Calculated properties

Formula	Case	Functional	Remark	Result
N2 adsorbed on fluorinated rutile TiO2(110) with 5.2 terminal and 5.2 bridging F per nm²	intact molecule, surface coverage 0.87 nm^-2	r2SCAN+rVV10	the surface is metastable, as it has a lower form	deformation energy of the surface 0.00 eV; E_def(adsorbate) 0.00 eV; adsorbate-surface interaction energy relative to the deformed fragments -0.12 eV; dispersion component of the adsorption energy from the nonlocal correlation functional -0.08 eV; change in zero-point energy upon adsorption 0.01 eV; highest harmonic wavenumber of the adsorbate 2430 cm⁻¹
MoO2Cl2/F-covered GaN(0001), 3 F per 4 top Ga	intact molecule, surface coverage 0.95 nm^-2	r2SCAN+rVV10	the slab has an unscreened polarization field; a bond of the surface opens	deformation energy of the surface 1.21 eV; E_def(adsorbate) 0.60 eV; adsorbate-surface interaction energy relative to the deformed fragments -4.04 eV; dispersion component of the adsorption energy from the nonlocal correlation functional -0.44 eV; change in zero-point energy upon adsorption 0.05 eV; highest harmonic wavenumber of the adsorbate 932 cm⁻¹
aniline adsorbed on α-cristobalite SiO2(101) with 4.9 OCH3 per nm²	coverage 0.61 per nm², intact	r2SCAN+rVV10	at best metastable, as a reacted form is lower in r2SCAN+rVV10	deformation energy of the surface 0.10 eV; E_def(adsorbate) 0.01 eV; adsorbate-surface interaction energy relative to the deformed fragments -0.75 eV; dispersion component of the adsorption energy from the nonlocal correlation functional -0.31 eV
NF3 adsorbed on bare Pd(111)	coverage 0.95 per nm², intact	r2SCAN+rVV10	at best metastable, as a reacted form is lower in r2SCAN+rVV10	deformation energy of the surface 0.02 eV; E_def(adsorbate) 0.00 eV; adsorbate-surface interaction energy relative to the deformed fragments -0.44 eV; dispersion component of the adsorption energy from the nonlocal correlation functional -0.24 eV; change in zero-point energy upon adsorption 0.01 eV; highest harmonic wavenumber of the adsorbate 905 cm⁻¹
CO adsorbed on the clean NiO(100) surface	intact molecule, surface coverage 0.73 nm^-2	r2SCAN+rVV10	no Hubbard U	deformation energy of the surface 0.13 eV; E_def(adsorbate) 0.00 eV; adsorbate-surface interaction energy relative to the deformed fragments -1.00 eV; dispersion component of the adsorption energy from the nonlocal correlation functional -0.13 eV; change in zero-point energy upon adsorption 0.06 eV; highest harmonic wavenumber of the adsorbate 2136 cm⁻¹
TaCl5 adsorbed on the clean La2O3(0001) surface of the hexagonal phase	intact molecule, surface coverage 0.83 nm^-2	r2SCAN+rVV10	-	deformation energy of the surface 1.41 eV; E_def(adsorbate) 1.25 eV; adsorbate-surface interaction energy relative to the deformed fragments -6.08 eV; dispersion component of the adsorption energy from the nonlocal correlation functional -0.61 eV; change in zero-point energy upon adsorption 0.02 eV; highest harmonic wavenumber of the adsorbate 368 cm⁻¹
Si(OEt)4 adsorbed on hydroxylated bixbyite In2O3(111), with 3.4 bridging OH per nm²	intact molecule, surface coverage 0.56 nm^-2	r2SCAN+rVV10	-	deformation energy of the surface 0.56 eV; E_def(adsorbate) 2.25 eV; adsorbate-surface interaction energy relative to the deformed fragments -4.82 eV; dispersion component of the adsorption energy from the nonlocal correlation functional -0.86 eV
BCl3 adsorbed on bare InAs(110)	coverage 0.64 per nm², intact	r2SCAN+rVV10	-	deformation energy of the surface 0.39 eV; E_def(adsorbate) 1.68 eV; adsorbate-surface interaction energy relative to the deformed fragments -3.17 eV; dispersion component of the adsorption energy from the nonlocal correlation functional -0.34 eV; change in zero-point energy upon adsorption 0.00 eV; highest harmonic wavenumber of the adsorbate 730 cm⁻¹
GeH4 adsorbed on bare monoclinic HfO2(001)	coverage 0.95 per nm², intact	r2SCAN+rVV10	the surface is metastable, as it has a lower form; at best metastable, as a reacted form is lower in r2SCAN+rVV10	deformation energy of the surface 0.05 eV; E_def(adsorbate) 0.05 eV; adsorbate-surface interaction energy relative to the deformed fragments -0.65 eV; dispersion component of the adsorption energy from the nonlocal correlation functional -0.21 eV; change in zero-point energy upon adsorption 0.06 eV; highest harmonic wavenumber of the adsorbate 2226 cm⁻¹
OH adsorbed on the clean TiC(100) surface	intact molecule, surface coverage 0.82 nm^-2	r2SCAN+rVV10	at best metastable, as a reacted form is lower in r2SCAN+rVV10	deformation energy of the surface 0.76 eV; E_def(adsorbate) 0.01 eV; adsorbate-surface interaction energy relative to the deformed fragments -3.47 eV; dispersion component of the adsorption energy from the nonlocal correlation functional -0.08 eV; change in zero-point energy upon adsorption 0.10 eV; highest harmonic wavenumber of the adsorbate 3872 cm⁻¹
B2H6 on the bare aluminum (111) surface	intact molecule, surface coverage 0.91 nm^-2	r2SCAN+rVV10	-	deformation energy of the surface 0.00 eV; E_def(adsorbate) 0.00 eV; adsorbate-surface interaction energy relative to the deformed fragments -0.21 eV; dispersion component of the adsorption energy from the nonlocal correlation functional -0.14 eV